formula & symmetry & case & functional & remark & result \\
\hline
In3 Rh2 & - & (0001) slab, t ≈ 11 Å, outermost In atoms replaced with Al & HSE06 hybrid DFT & - & electron work function 4.57 eV \\
Al1 Ga2 P2 Sb1 & Imm2 & (100) surface plane, film 8.0 angstroms in thickness & HSE06 hybrid DFT & - & valence band maximum below the vacuum level 5.66 eV \\
Nd2BiSb3O8I2 & I4mm & - & DFT (PBEsol) & - & average volume per atom 17.6 A^3/atom \\
Ag4 Pt5 Ti3 & Cm & - & r2SCAN meta-GGA & doubtful: it includes the strain energy of another functional's geometry & ΔHf -0.35 eV per atom \\
K1 N2 Ta1 & I-42d & (110) surface plane, film 8.2 angstroms in thickness & r2SCAN meta-GGA & - & specific surface energy 1.82 J m⁻² \\
Au4 Ni1 Y5 & P4/mmm & (101) surface plane, film 10.3 angstroms in thickness & r2SCAN meta-GGA & - & calculated bandgap energy 0.00 eV \\
Cd1 Cs2 Pb1 & Cmcm & - & DFT (PBEsol) & - & ΔHf -0.18 eV per atom \\
Sn4 Ti6 Zr1 & C2/m & substitutional antimony impurity at the tin site (12-fold site), 1 of 12 replaced & vdW-DF2 & - & density of states N(E) averaged over approximately EF ± 0.4 eV 1.051 states/eV per atom \\
La1 Pd2 Sn2 & C2/m & (110) surface plane, film 13.0 angstroms in thickness & HSE06 hybrid DFT & doubtful: it includes the strain energy of another functional's geometry & specific surface energy 1.13 J m⁻² \\
B2 Ba1 Ge1 O6 & R-3 & - & HSE06 hybrid DFT & - & calculated maximum gap around the Fermi energy 6.162 eV; calculated ε(lowest unoccupied) − ε(highest occupied) 6.162 eV \\
Ir1 Rh1 Ti4 & P4/mmm & - & DFT-LDA & doubtful: it includes the strain energy of another functional's geometry & ΔHf -0.68 eV per atom \\
Se10 Ta4 W1 & Cm & two-dimensional (2D) nanosheet, 1 layer thick & r²SCAN+SOC & doubtful: it includes the strain energy of another functional's geometry & ΔHf -0.84 eV per atom \\
Be1 Cd4 Te6 Zn1 & Cm & - & r2SCAN meta-GGA & - & average volume per atom 31.6 A^3/atom \\
La7 Sr1 & Immm & (100) surface plane, film 9.2 angstroms in thickness & HISS & - & density of states N(E) averaged over approximately EF ± 0.2 eV 1.216 states/eV per atom \\
η-Fe5Si3 & - & substitutional rhodium impurity at the silicon site, dopant: Rh, 16.7% & BLYP & - & density of states N(E) averaged over approximately EF ± 0.4 eV 0.886 states/eV per atom; spin polarization P close to the Fermi level -37.27 %; net spin magnetization integrated over the cell 19.59 Bohr magnetons; maximum local spin moment 2.584 Bohr magnetons \\
Au2 Ba1 Sb1 Sn1 & I-4m2 & - & DFT (PBEsol) & - & c33 80.09 GPa; c44 24.63 GPa; Poisson's ratio (Voigt–Reuss–Hill average) 0.365; longitudinal wave speed cL in a polycrystal 3.132 km/s; transverse acoustic velocity vT in polycrystalline form 1.442 km/s; Debye temperature derived from elastic moduli 163.2 K \\
C2 Ga2 Nb1 Zr3 & P3m1 & - & DFT (PBEsol) & - & ΔHf -0.75 eV per atom \\
Na2MgH4S2O8 & P-1 & Se substituting for O (site 4 of 4), 1 in 16 & MN12-SX & - & calculated maximum gap around the Fermi energy 4.494 eV; calculated ε(lowest unoccupied) − ε(highest occupied) 4.494 eV \\
Br6 Mn2 Pb1 & C2/m & two-dimensional (2D) nanosheet, 1 layer thick & HSE06+D3(BJ) & - & valence band maximum below the vacuum level 7.40 eV \\
Pd1 Ti1 Zr1 & P4/mmm & - & DFT (PBEsol) & - & density of states N(E) averaged over approximately EF ± 0.4 eV 0.792 states/eV per atom \\
Ag5 Pt1 & - & (10-10) slab, approximately 13 Å in thickness, {11-20}-oriented in the parent hexagonal frame, gold in place of the outermost silver & r2SCAN meta-GGA & - & density of states N(E) averaged over approximately EF ± 0.2 eV 0.299 states/eV per atom \\
Ta10CoIr & C2/m & - & DFT-LDA & - & net magnetic moment μ 0.03 μB/atom \\
ordered Sr0.25Ca0.75Mg & P4/mmm & neutral strontium-on-magnesium antisite defect, relative to the pure elements, supercell of 32 atoms & PET-MAD-S 1.6 (machine-learned potential) & - & E_form 0.74 eV \\
Si1 Zr8 & I4/mmm & (001) surface plane, film 4.2 angstroms in thickness & DFT (PBEsol) & - & density of states N(E) averaged over approximately EF ± 0.2 eV 1.231 states/eV per atom \\